Computed values

crystal & case & functional & remark & result \\
\hline
Ge–H bond-breaking reaction of GeH2(SiH3)–H, a cluster model for SiGe, with NH2O⁻(aq) & 3 additional explicit water molecules, 1 M etchant, associative mechanism & DLPNO-CCSD(T)/CBS//B3LYP-D4 plus ωB97M-V/SMD solvation & this method missed its lab check & Gibbs energy of the reactant complex relative to the separated reactants (25 °C) 32.1 kJ/mol; Gibbs energy of the intermediate relative to the separated reactants (adduct, 25 °C) 91.7 kJ/mol; Gibbs energy of the second transition state relative to the separated reactants (Ge-H breaks and H transfer, 25 °C) 137.0 kJ/mol; Gibbs energy of the product complex relative to the separated reactants (25 °C) 32.2 kJ/mol \\
the aqueous cleavage of the Si-O bond of Si(OH)3-OGe(OH)3 (a cluster model of SiGe's oxide) by H2PO4⁻ & 3 further explicit waters, etchant at 1 mol/L, associative path & ωB97M-V/C-PCM//B3LYP-D4 & this method missed its lab check & Gibbs energy of the reactant complex relative to the separated reactants (25 °C) -17.8 kJ/mol; Gibbs energy of the first transition state relative to the separated reactants (Si-O forms, 25 °C) 15.3 kJ/mol; Gibbs energy of the intermediate relative to the separated reactants (adduct, 25 °C) 3.9 kJ/mol; Gibbs energy of the second transition state relative to the separated reactants (Si-O breaks and 2 H transfers, 25 °C) 46.5 kJ/mol; Gibbs energy of the product complex relative to the separated reactants (25 °C) -4.4 kJ/mol \\
aqueous-phase Si–Cl bond scission in SiCl2(OH)-Cl by water (aided by HF) & 3 additional explicit water molecules, 1 M etchant, associative mechanism & ωB97M-V/C-PCM//B3LYP-D4 & this method missed its lab check & Gibbs energy of the reactant complex relative to the separated reactants (25 °C) 18.8 kJ/mol \\
rupture of the Si–N linkage of Si(NHSiH3)(NH2)2-NHSiH3, a molecular model of silicon nitride, by F⁻ together with NH4⁺ in aqueous medium & 3 more waters included explicitly, 1 mol dm⁻³ etchant with its components already associated, proceeds associatively & PBE0-D3(BJ)/SMD//B3LYP-D4 & this method missed its lab check & Gibbs energy of the reactant complex relative to the separated reactants (25 °C) 13.2 kJ/mol; Gibbs energy of the first transition state relative to the separated reactants (Si-F forms, 25 °C) 48.0 kJ/mol; Gibbs energy of the first intermediate relative to the separated reactants (adduct, 25 °C) 37.1 kJ/mol; Gibbs energy of the second transition state relative to the separated reactants (H transfer, 25 °C) 37.9 kJ/mol; Gibbs energy of the second intermediate relative to the separated reactants (adduct, 25 °C) 24.9 kJ/mol; Gibbs energy of the third transition state relative to the separated reactants (Si-N breaks, 25 °C) 36.5 kJ/mol \\
F⁻ attack on a Ge(OH)3-OGe(OH)3 cluster representing GeO2 with Ge–O bond rupture in aqueous medium & no added explicit waters, c(etchant) = 1 mol dm⁻³, via an associative pathway & PBE0-D3(BJ)/SMD//B3LYP-D4 & this method missed its lab check; with so few waters the separated reactants lie too high, so the etchant seems too reactive & Gibbs energy of the reactant complex relative to the separated reactants (25 °C) -64.2 kJ/mol; Gibbs energy of the first transition state relative to the separated reactants (Ge-F forms, 25 °C) -54.2 kJ/mol; Gibbs energy of the intermediate relative to the separated reactants (adduct, 25 °C) -74.7 kJ/mol; Gibbs energy of the product complex relative to the separated reactants (25 °C) -33.0 kJ/mol \\
aqueous Cd(OH)(H2O)2-TeH + HBr reaction (Cd–Te cleavage, CdTe cluster model) & with 3 extra waters treated explicitly, 1 mol L⁻¹ preassembled etchant, metal first coordinates the incoming group & LC-ωPBE-D3(BJ)/SMD//B3LYP-D4 & this method missed its lab check; a structure keeps a stray imaginary mode; includes the metal's uptake of water; the metal may hold too few waters & Gibbs energy of the reactant complex relative to the separated reactants (25 °C) -68.9 kJ/mol; Gibbs energy of the first transition state relative to the separated reactants (Cd-Br forms, 25 °C) -55.6 kJ/mol; Gibbs energy of the intermediate relative to the separated reactants (with the bond whole and a new group other than water on the metal, 25 °C) -87.8 kJ/mol; Gibbs energy of the second transition state relative to the separated reactants (Cd-O forms and Cd-Te breaks, 25 °C) -37.6 kJ/mol; Gibbs energy of the product complex relative to the separated reactants (25 °C) -45.7 kJ/mol \\
the aqueous cleavage of the Si-Si bond of Si(SiH3)(OH)2-SiH3 (a cluster model of silicon) by OH⁻ & 1 further explicit water, etchant at 1 mol/L, associative path & ωB97M-V/C-PCM//B3LYP-D4 & this method missed its lab check; with so few waters the separated reactants lie too high, so the etchant seems too reactive & Gibbs energy of the reactant complex relative to the separated reactants (25 °C) -42.4 kJ/mol; Gibbs energy of the first transition state relative to the separated reactants (Si-O forms and 2 H transfers, 25 °C) -2.9 kJ/mol; Gibbs energy of the first intermediate relative to the separated reactants (adduct, 25 °C) -41.0 kJ/mol; Gibbs energy of the second transition state relative to the separated reactants (Si-Si breaks, 25 °C) -33.8 kJ/mol; Gibbs energy of the second intermediate relative to the separated reactants (with the bond broken and a new group on the center, 25 °C) -71.4 kJ/mol; Gibbs energy of the third transition state relative to the separated reactants (H transfer, 25 °C) -55.4 kJ/mol \\
Si nitride Si-N scission by H3PO4 (SiF3-NHSiH3 cluster, aqueous phase) & 6 additional explicit water molecules, 1 M etchant, associative mechanism & PBE0-D3(BJ)/SMD//B3LYP-D4 & this method missed its lab check & Gibbs energy of the reactant complex relative to the separated reactants (25 °C) 29.0 kJ/mol; Gibbs energy of the first transition state relative to the separated reactants (Si-O forms, 25 °C) 38.5 kJ/mol; Gibbs energy of the first intermediate relative to the separated reactants (adduct, 25 °C) 13.6 kJ/mol; Gibbs energy of the second transition state relative to the separated reactants (H transfer, 25 °C) 19.4 kJ/mol; Gibbs energy of the second intermediate relative to the separated reactants (adduct, 25 °C) 2.5 kJ/mol; Gibbs energy of the third transition state relative to the separated reactants (Si-O forms, 25 °C) 21.2 kJ/mol \\
the aqueous cleavage of the Si-H bond of SiH-H on an edge of a ten-atom cage cut from silicon and capped with H, as on a (100) face (a cluster model of silicon) by acid hydrolysis with H3O⁺ & 3 further explicit waters, etchant at 1 mol/L, direct path with no adduct & PBE0-D3(BJ)/SMD//B3LYP-D4 & this method missed its lab check; probably too high, as the hydronium must stay beside the bond & Gibbs energy of the reactant complex relative to the separated reactants (25 °C) 30.8 kJ/mol; Gibbs energy of the transition state relative to the separated reactants (Si-O forms, Si-H breaks and 2 H transfers, 25 °C) 128.9 kJ/mol; Gibbs energy of the product complex relative to the separated reactants (25 °C) -5.1 kJ/mol \\
aqueous Si-N scission with the HF/H3O⁺ pair as the etchant (Si(OH)3-N(CH3)SiH3 cluster for SiCN) & 3 more waters included explicitly, 1 mol dm⁻³ etchant with its components already associated, proceeds associatively & PBE0-D3(BJ)/SMD//B3LYP-D4 & this method missed its lab check & Gibbs energy of the reactant complex relative to the separated reactants (25 °C) 0.1 kJ/mol; Gibbs energy of the first transition state relative to the separated reactants (Si-F forms and H transfer, 25 °C) 20.0 kJ/mol; Gibbs energy of the intermediate relative to the separated reactants (adduct, 25 °C) -25.8 kJ/mol; Gibbs energy of the second transition state relative to the separated reactants (Si-N breaks, 25 °C) -0.4 kJ/mol; Gibbs energy of the product complex relative to the separated reactants (25 °C) -79.8 kJ/mol \\
Si–Si bond cleavage in the silicon cluster model Si(SiH3)2F-SiH3 by HF and H3O⁺ in aqueous solution & 3 more waters included explicitly, 1 mol dm⁻³ etchant with its components already associated, proceeds associatively & PBE0-D3(BJ)/SMD//B3LYP-D4 & this method missed its lab check & Gibbs energy of the reactant complex relative to the separated reactants (25 °C) 30.6 kJ/mol; Gibbs energy of the intermediate relative to the separated reactants (adduct, 25 °C) 65.3 kJ/mol; Gibbs energy of the second transition state relative to the separated reactants (Si-Si breaks and 3 H transfers, 25 °C) 137.1 kJ/mol; Gibbs energy of the product complex relative to the separated reactants (25 °C) -47.0 kJ/mol \\
aqueous cleavage of the Si-O bond of Si(OH)3-OPO(OH)2 (a cluster model of phosphosilicate glass) by HO2⁻ (keeping its O-O bond) & 3 additional explicit water molecules, 1 M etchant, associative mechanism & ωB97M-V/C-PCM//B3LYP-D4 & this method missed its lab check & Gibbs energy of the reactant complex relative to the separated reactants (25 °C) -97.2 kJ/mol; Gibbs energy of the first transition state relative to the separated reactants (Si-O forms and 2 H transfers, 25 °C) -27.4 kJ/mol; Gibbs energy of the intermediate relative to the separated reactants (adduct, 25 °C) -63.4 kJ/mol; Gibbs energy of the second transition state relative to the separated reactants (Si-O breaks, 25 °C) -45.2 kJ/mol; Gibbs energy of the product complex relative to the separated reactants (25 °C) -79.9 kJ/mol \\
hydrolytic cleavage of the silicon–oxygen bond of the SiO2 model compound Si(OH)2F-OSiH3 by H2O in an aqueous medium & neat H₂O, associative path, 4 added explicit H₂O & ωB97M-V/SMD//B3LYP-D4 & this method missed its lab check & Gibbs energy of the reactant complex relative to the separated reactants (25 °C) 10.4 kJ/mol; Gibbs energy of the first transition state relative to the separated reactants (Si-O forms, 25 °C) 40.1 kJ/mol; Gibbs energy of the first intermediate relative to the separated reactants (adduct, 25 °C) 30.7 kJ/mol; Gibbs energy of the second intermediate relative to the separated reactants (adduct, 25 °C) 49.8 kJ/mol; Gibbs energy of the third transition state relative to the separated reactants (H transfer, 25 °C) 55.4 kJ/mol; Gibbs energy of the third intermediate relative to the separated reactants (adduct, 25 °C) 51.2 kJ/mol \\
Si nitride Si-N bond cleavage by H2F3⁻ (Si(NHSiH3)2(NH2)-NH2 cluster, aqueous phase) & 3 additional explicit water molecules, 1 M etchant, associative mechanism & LC-ωPBE-D3(BJ)/SMD//B3LYP-D4 & this method missed its lab check & Gibbs energy of the reactant complex relative to the separated reactants (25 °C) -2.4 kJ/mol; Gibbs energy of the first transition state relative to the separated reactants (Si-F forms, 25 °C) 13.5 kJ/mol; Gibbs energy of the intermediate relative to the separated reactants (adduct, 25 °C) -41.2 kJ/mol; Gibbs energy of the second transition state relative to the separated reactants (Si-N breaks, 25 °C) -13.9 kJ/mol; Gibbs energy of the product complex relative to the separated reactants (25 °C) -83.9 kJ/mol \\
the aqueous cleavage of the Si-O bond of Si(CH3)(OH)2-OSiH3 (a cluster model of a low-k organosilicate) by water & no further explicit waters, etchant at 1 mol/L, associative path & DLPNO-CCSD(T)/CBS//B3LYP-D4 plus ωB97M-V/SMD solvation & this method missed its lab check & Gibbs energy of the reactant complex relative to the separated reactants (25 °C) 9.2 kJ/mol; Gibbs energy of the first transition state relative to the separated reactants (Si-O forms, 25 °C) 126.2 kJ/mol; Gibbs energy of the intermediate relative to the separated reactants (adduct, 25 °C) 119.8 kJ/mol; Gibbs energy of the second transition state relative to the separated reactants (Si-O breaks and H transfer, 25 °C) 159.6 kJ/mol; Gibbs energy of the product complex relative to the separated reactants (25 °C) 32.2 kJ/mol \\
aqueous cleavage of the Si-N bond of SiCl(OH)2-NHSiH3 (a cluster model of nitride with leftover Cl) by HO2⁻ (keeping its O-O bond) & 3 additional explicit water molecules, 1 M etchant, associative mechanism & LC-ωPBE-D3(BJ)/SMD//B3LYP-D4 & this method missed its lab check & Gibbs energy of the reactant complex relative to the separated reactants (25 °C) -25.0 kJ/mol; Gibbs energy of the first transition state relative to the separated reactants (Si-O forms, 25 °C) 22.8 kJ/mol; Gibbs energy of the first intermediate relative to the separated reactants (adduct, 25 °C) -25.6 kJ/mol; Gibbs energy of the second transition state relative to the separated reactants (H transfer, 25 °C) 28.9 kJ/mol; Gibbs energy of the second intermediate relative to the separated reactants (adduct, 25 °C) 2.9 kJ/mol; Gibbs energy of the third transition state relative to the separated reactants (H transfer, 25 °C) 22.9 kJ/mol \\
aqueous H2O2 etching of the Ge-O bond of Ge(OH)3-OH, the O-O bond of the etchant unbroken & 3 additional explicit water molecules, 1 M etchant, associative mechanism & ωB97M-V/SMD//B3LYP-D4 & this method missed its lab check & Gibbs energy of the reactant complex relative to the separated reactants (25 °C) 21.6 kJ/mol; Gibbs energy of the third intermediate relative to the separated reactants (adduct, 25 °C) 38.5 kJ/mol \\
oxidation in aqueous solution of the Si-Si bond in SiF-Si at a corner atom of a ten-silicon-atom cage capped with H, mimicking a (111) face, by H2O2 together with HF & 1 mol dm⁻³ preassociated etchant, 3 further water molecules treated explicitly, oxidation in more than one elementary step & LC-ωPBE-D3(BJ)/SMD//B3LYP-D4 & this method missed its lab check & Gibbs energy of the reactant complex relative to the separated reactants (25 °C) 20.2 kJ/mol; Gibbs energy of the first transition state relative to the separated reactants (Si-O forms and H transfer, 25 °C) 77.2 kJ/mol; Gibbs energy of the second transition state relative to the separated reactants (Si-O forms, Si-Si breaks, O-O breaks and H transfer, 25 °C) 101.5 kJ/mol; Gibbs energy of the product complex relative to the separated reactants (25 °C) -472.1 kJ/mol \\
B–O scission by aqueous F⁻ in borosilicate glass modeled as the B(OH)2–OSi(OH)3 cluster & no added explicit waters, c(etchant) = 1 mol dm⁻³, via an associative pathway & r²SCAN-D4/SMD//B3LYP-D4 & this method missed its lab check; with so few waters the separated reactants lie too high, so the etchant seems too reactive & Gibbs energy of the reactant complex relative to the separated reactants (25 °C) -74.1 kJ/mol; Gibbs energy of the first transition state relative to the separated reactants (B-F forms, 25 °C) -37.9 kJ/mol; Gibbs energy of the intermediate relative to the separated reactants (adduct, 25 °C) -74.9 kJ/mol; Gibbs energy of the second transition state relative to the separated reactants (B-O breaks, 25 °C) 5.3 kJ/mol; Gibbs energy of the product complex relative to the separated reactants (25 °C) -43.8 kJ/mol \\
the aqueous cleavage of the Al-P bond of AlCl2(H2O)-PH2 (a cluster model of AlP) by HF & 3 further explicit waters, etchant at 1 mol/L, a path on which the metal first binds the new group & LC-ωPBE-D3(BJ)/SMD//B3LYP-D4 & this method missed its lab check; includes the metal's uptake of water; the metal may hold too few waters & Gibbs energy of the reactant complex relative to the separated reactants (25 °C) 0.7 kJ/mol; Gibbs energy of the first transition state relative to the separated reactants (3 H transfers, 25 °C) 0.1 kJ/mol; Gibbs energy of the first intermediate relative to the separated reactants (with the bond whole and no new group other than water on the metal, 25 °C) -77.6 kJ/mol; Gibbs energy of the second transition state relative to the separated reactants (Al-F forms and H transfer, 25 °C) -19.9 kJ/mol; Gibbs energy of the second intermediate relative to the separated reactants (with the bond whole and a new group other than water on the metal, 25 °C) -97.5 kJ/mol; Gibbs energy of the product complex relative to the separated reactants (25 °C) -114.0 kJ/mol \\
water attack on a Si(OH)3-CH2SiH3 cluster representing SiC or SiCO with Si–C bond rupture in aqueous medium & neat H₂O, associative path, 6 added explicit H₂O & ωB97M-V/C-PCM//B3LYP-D4 & this method missed its lab check & Gibbs energy of the reactant complex relative to the separated reactants (25 °C) 8.3 kJ/mol; Gibbs energy of the intermediate relative to the separated reactants (adduct, 25 °C) 65.8 kJ/mol; Gibbs energy of the second transition state relative to the separated reactants (Si-C breaks and 2 H transfers, 25 °C) 185.3 kJ/mol; Gibbs energy of the product complex relative to the separated reactants (25 °C) -74.0 kJ/mol \\
aqueous cleavage of the Si-O bond of Si(CH2CH2CF3)(CH3)2-OSiH3 (a cluster model of a silylated oxide or low-k film) by water & neat H₂O, associative path, 3 added explicit H₂O & ωB97M-V/C-PCM//B3LYP-D4 & this method missed its lab check & Gibbs energy of the reactant complex relative to the separated reactants (25 °C) 33.4 kJ/mol; Gibbs energy of the first transition state relative to the separated reactants (Si-O forms, 25 °C) 148.3 kJ/mol; Gibbs energy of the intermediate relative to the separated reactants (adduct, 25 °C) 143.8 kJ/mol; Gibbs energy of the second transition state relative to the separated reactants (Si-O breaks and H transfer, 25 °C) 149.0 kJ/mol; Gibbs energy of the product complex relative to the separated reactants (25 °C) 33.0 kJ/mol \\
the aqueous cleavage of the Ti-O bond of Ti(OH)3-OTi(OH)3 (a cluster model of TiO2) by H2O2 (keeping its O-O bond) & 3 further explicit waters, etchant at 1 mol/L, a path on which the metal first binds the new group & ωB97M-V/C-PCM//B3LYP-D4 & this method missed its lab check; includes the metal's uptake of water; the metal may hold too few waters; forms with a further bridge, which can be much lower, were left out & Gibbs energy of the reactant complex relative to the separated reactants (25 °C) -6.1 kJ/mol; Gibbs energy of the first transition state relative to the separated reactants (Ti-O forms, 25 °C) -6.5 kJ/mol; Gibbs energy of the first intermediate relative to the separated reactants (with the bond whole and a new group other than water on the metal, 25 °C) -14.5 kJ/mol; Gibbs energy of the second transition state relative to the separated reactants (H transfer, 25 °C) -3.0 kJ/mol; Gibbs energy of the second intermediate relative to the separated reactants (with the bond whole and a new group other than water on the metal, 25 °C) -30.2 kJ/mol; Gibbs energy of the third transition state relative to the separated reactants (H transfer, 25 °C) -28.1 kJ/mol \\
aqueous cleavage of the Si-Si bond of SiH(OSiH3)(SiH3)-SiH3 (a cluster model of silicon's native oxide) by OH⁻ with N(CH3)4⁺ & 3 more waters included explicitly, 1 mol dm⁻³ etchant with its components already associated, proceeds associatively & PBE0-D3(BJ)/SMD//B3LYP-D4 & this method missed its lab check & Gibbs energy of the reactant complex relative to the separated reactants (25 °C) 23.1 kJ/mol; Gibbs energy of the first intermediate relative to the separated reactants (adduct, 25 °C) 6.8 kJ/mol; Gibbs energy of the second transition state relative to the separated reactants (Si-Si breaks, 25 °C) 15.3 kJ/mol; Gibbs energy of the second intermediate relative to the separated reactants (with the bond broken and a new group on the center, 25 °C) 1.0 kJ/mol; Gibbs energy of the product complex relative to the separated reactants (25 °C) -90.1 kJ/mol \\